Calculated properties

ScPdCoGa intermetallic (F-43m) was studied in WC (remark: not the ground state), where its calculated band gap equals 0.00 eV.
Within SCAN, RbAlPH (P63mc) is found to have a calculated band gap of 2.50 eV.
NbRu2Pt intermetallic (P4/mmm) (sheared by +2.25% between the [100] and [001] axes) was studied in WC, where its calculated band gap equals 0.00 eV.
K2Na2OSe (P4mm) (-0.8% equibiaxial strain in (100)) was studied in r²SCAN, where its calculated band gap equals 2.40 eV.
half-Heusler TiPtGe (F-43m) (+1.6% biaxial strain in the (001) plane, other dimensions held) was studied in HSE06, where its calculated band gap equals 1.54 eV.
Within PBEsol, Nb2GaC MAX phase ((10-10)-plane biaxial strain: +2.4%, cell clamped out of plane) is found to have a calculated band gap of 0.00 eV.
Within AM05, SiC (P3m1) (+1.5% axial strain in the [11-20] direction) is found to have a calculated band gap of 1.48 eV. Measurements on unstrained SiC (4H, P63mc) find a band gap of 3.3 eV (indirect).
AgAlSiSe4 (I-4) (+1% axial strain in the [001] direction) was studied in HISS, where its calculated band gap equals 3.37 eV.
KCaBr3 (Cmcm) (-0.75% biaxial strain in the (001) plane) was studied in EV93, where its calculated band gap equals 5.09 eV.
titanium tin oxide (Ti2SnO6) (P-31m) was studied in HSE06, where its calculated band gap equals 3.53 eV.
Zn3SSeTe (Cm) (+2.25% shear strain between [001] and [010]) was studied in r²SCANh, where its calculated band gap equals 2.20 eV.
Within HSE06, CoNi3 intermetallic (R-3m) (+2.4% equibiaxial strain in (0001)) is found to have a calculated band gap of 0.00 eV.